{"formula": "diamond cubic Si", "case": "rhenium interstitial, charge +1, atom: Si with 4 Si at 2.34 to 2.40 Å and 1 Re at 2.43 Å, 2.4 Å from the defect", "xc": "HSE06 ΔSCF on r²SCAN geometries", "remark": "such values missed their lab check; one k-point can split like atoms by about 0.3 eV; the frozen core may make Si's shifts 10 to 20% too large", "Si 2p core-electron binding energy shift (ΔCEBE) relative to the pristine lattice [eV]": 0.75}
{"formula": "SiO2 on Si(001) (model 2)", "case": "Si atom (bonded to 4 Si at 2.32 to 2.38 Å; 2.5 Å from the defect's centre; 1.4 Å into the Si from the interface) at an O vacancy with added H (charge -1; 1.1 Å into the Si from the interface) in a stack", "xc": "r²SCAN ΔSCF on HSE06 geometries", "remark": "atoms' shifts narrowly missed their lab check; one small model of the interface; the passivant doesn't stay bonded at the defect; the frozen core made Si's shifts 12% too large in test molecules", "Si 2p binding energy shift with respect to the average in the interior of defect-free silicon [eV]": -0.58}
{"formula": "amorphous HfO2 film on amorphous SiO2", "case": "Si atom (bonded to 4 O at 1.61 to 1.65 Å; 2.8 Å from the defect's centre; 1.8 Å into the amorphous SiO2 from the interface) at interstitial H (charge -1; 2.3 Å into the amorphous SiO2 from the interface) in a stack", "xc": "r²SCAN ΔSCF on HSE06 geometries", "remark": "atoms' shifts narrowly missed their lab check; one small model of the interface; the frozen core made Si's shifts 12% too large in test molecules", "defect-induced shift in the Si 2p binding energy of the same atom [eV]": -0.94}
{"formula": "SiO2 on the {0001} faces of 4H-SiC", "case": "Si atom (bonded to 1 H at 1.48 Å and 3 C at 1.86 to 1.88 Å; bonded to the added H; 0.9 Å into the 4H-SiC from the interface at the Si face (0001) of 4H-SiC) at interstitial H (charge 0; spin moment 1 μB; 0.6 Å into the amorphous SiO2 from the interface at the Si face (0001) of 4H-SiC) in a stack", "xc": "r²SCAN ΔSCF on HSE06 geometries", "remark": "atoms' shifts narrowly missed their lab check; one small model of the interface; the mean of any spin-split line; the frozen core made Si's shifts 12% too large in test molecules", "defect-induced shift in the Si 2p binding energy of the same atom [eV]": -0.22}